[r2SCAN meta-GGA] CsAlSiO4 [Pna21]: Al NQCC (absolute value) = 0.772 MHz, Al NQR frequency ν_NQR (highest line) = 0.225 MHz, electric field gradient Vzz at Si = 0.167 ×10²¹ V/m², EFG asymmetry parameter η at the Si site = 0.88
[r2SCAN meta-GGA] LaTi2Ni2 [I4/mmm]: Ti NQCC (absolute value) = 25.6 MHz, Ti NQR frequency ν_NQR (highest line) = 5.49 MHz, electric field gradient Vzz at Ni = -3.26 ×10²¹ V/m², EFG asymmetry parameter η at the Ni site = 0.00, Ni NQCC (absolute value) = 12.8 MHz, Ni NQR frequency ν_NQR (highest line) = 6.38 MHz